Calculated properties

- amorphous InGaZnO4 with a low mass density of 4.75 g cm⁻³, Ga atom (bonded to 4 O; 3.97 Å from the defect) at an O vacancy (charge 0; the missing O was bonded to 2 Ga and 1 Zn; nearest metals Ga at 2.1 Å, Ga at 2.4 Å, Zn at 2.6 Å, In at 3.6 Å and In at 3.6 Å): LAK on r2SCAN geometries (remark: such values missed their lab check; a learned potential made the glass) ⁷¹Ga C_Q 26.0 MHz